First-principles data

Crystal; Symmetry; Functional; Result
RbCuUS4; P-1; r2SCAN; "hole mass (at 5° from c) 4.5 m_e; hole mass (at 11° from a) 8.6 m_e; hole mass (at 11° from the normal to the ac plane) 40 m_e"
orthorhombic Fe2OBr2; Fddd; r2SCAN+U; "hole mass (along c) 0.88 m_e; hole mass (along b) 2.7 m_e; hole mass (along a) 3.5 m_e"
trigonal Nb3SeI4Br3; P3m1; r2SCAN+rVV10; "hole mass (in the ab plane) 6.3 m_e; hole mass (along c) 8.3 m_e"
triclinic Mg3Ti2VN6; P-1; r2SCAN; "hole mass (at 11° from [1−1−1]) 0.69 m_e; hole mass (at 3° from [1−11]) 5.2 m_e; hole mass (at 18° from [110]) 23 m_e"